DFT results

| Formula | Symmetry | Case | Method | Remark | Result |
|---|---|---|---|---|---|
| monoclinic zirconium dioxide | P21/c | Au_Zr defect, spin magnetic moments of 0 and 1 μB in charge states +1 and 0, respectively | HISS | one charge is never the lowest (negative U); from an extrapolated curve; such values missed their lab check | relaxation energy in charge state +1, from the equilibrium geometry of charge state 0 4.35 eV |
| amorphous SiOₓ with x = 1.75 (modelled as Si40O70) | - | reaction Si-Si + NH3 → Si-NH2 + H-Si of one molecule with one Si-Si bond, at one 2.37 Å bond picked for a low transition state, with the attacked Si bonded to 2 O and 2 Si, and the leaving Si to 3 O and 1 Si at angles of 103°, 112° and 117° to the bond | r²SCAN+rVV10 | not checked against measurements; the glass is a bond-switching model | initial-state energy (molecule next to the bond) referenced to the free gas and the bare glass -0.46 eV |